Simulation summary

* Ba2PbNpO6 [C2/m, no. 12]: hybrid DFT (HSE06) calculated band gap Eg 3.0 eV